{"compound": "an isolated pair of neutral Tc and Ag atoms", "system": "lowest electronic state found, spin-unrestricted", "method": "scalar-relativistic r²SCAN", "net number of unpaired spins at a separation of 0.35 Å": 4, "net number of unpaired spins at a separation of 0.4 Å": 2, "net number of unpaired spins at a separation of 0.45 Å": 4, "net number of unpaired spins at a separation of 0.5 Å": 6, "net number of unpaired spins at a separation of 0.6 Å": 2, "net number of unpaired spins at a separation of 0.7 Å": 2}
{"compound": "hydroxylated α-cristobalite SiO2(101) with 4.9 single silanols per nm²", "system": "reaction O-MoOCl3* + H2S → O-MoOCl2(SH)* + HCl (co-reactant's ligand exchange; following O-H* + MoOCl4 → O-MoOCl3* + HCl; the grafted Mo is bonded to one O of the surface), 1.63 nm² supercell", "method": "ωB97M-V//r²SCAN+rVV10", "remark": "r2SCAN+rVV10 missed its lab check on barriers", "Ea (relative to the adsorbed state) [eV]": 0.69, "apparent activation energy (TS relative to the separated reactants) [eV]": 0.28, "reverse barrier from the adsorbed products [eV]": 0.22, "overall activation energy, largest rise from any state to a later one, with desorption included [eV]": 0.69}
{"compound": "isolated neutral Mn–Xe diatomic system", "system": "classical trajectories on the repulsive branch of the lowest potential curve found, at the stated c.m. energy", "method": "scalar-relativistic ωB97M-V", "remark": "not checked against measurements", "transport cross-section σtr at E = 100 eV [Å²]": 4.68, "transport cross-section σtr at E = 300 eV [Å²]": 2.86, "transport cross-section σtr at E = 1000 eV [Å²]": 1.51, "transport cross-section σtr at E = 3000 eV [Å²]": 0.791}
{"compound": "cristobalite-like GeSe2", "space_group": "I-42d", "system": "interstitial B", "method": "hybrid DFT (HSE06)", "remark": "a lower state may be missing; a charge may not be stable; the host's gap may be too narrow; this method missed its lab check", "(0/-) level relative to the valence band maximum [eV]": 1.38, "(0/-) level's depth below the conduction band minimum [eV]": 1.10}
{"compound": "gas-phase reaction ZrF4 + H2O → ZrF3(OH) + HF", "method": "transition-state theory on ωB97M-V//PBE0-D3(BJ)", "remark": "not checked against measurements; the saddle lies below the separated products; the barrier from the reactants' complex may be much higher", "log10 k_eff (s⁻¹) per molecule at 100 Pa co-reactant pressure and 200 °C": 2.5, "log10 k_eff (s⁻¹) per molecule at 100 Pa co-reactant pressure and 300 °C": 2.6, "log10 k_eff (s⁻¹) per molecule at 100 Pa co-reactant pressure and 400 °C": 2.8}
{"compound": "Ag(111) at zero adsorbate coverage", "system": "etch step HF(g) → F (on 1 Ag) + H (on 3 Ag) (HF breaking its H-F bond), 1.15 nm² supercell", "method": "rev-vdW-DF2//r²SCAN+rVV10", "remark": "not checked against measurements", "adsorption energy of the reactant in the initial state, negative when bound [eV]": -0.13, "reaction energy referenced to the separated reactants [eV]": 0.67}
{"compound": "hydroxyl-covered monoclinic HfO2(-111) with OH densities of 2.3 nm⁻² (terminal) and 2.3 nm⁻² (bridging)", "system": "surface Hf atom (bonded to 6 O, and to N of the adsorbate; 1.8 Å below the adsorbate-free surface's top heavy atom; one of 2 alike) beside the adsorbed product of the step O-H* + Mo(NtBu)2(NMe2)2 → O-Mo(NtBu)2(NMe2)* + HNMe2, coverage = 0.76/nm2", "method": "HSE06 ΔSCF on r²SCAN+rVV10 geometries", "remark": "its lab check passed, but had no case like this; its calibration, in a metal, may not carry over; the product may have lower forms; less sure for a transition metal in a compound", "Hf 4f7/2 binding energy (referenced to the vacuum level of the adsorbate-free surface, calibrated to one measured line) [eV]": 21.35}
{"compound": "gas-phase reaction IrH(PF3)4 + NH3 → Ir(NH2)(PF3)4 + H2", "method": "ωB97M(2)//PBE0-D3(BJ)", "remark": "not checked against measurements; a species has a lower, rearranged form", "molar enthalpy of reaction, Δ_rH_m, at 298 K [kJ/mol]": 125.5}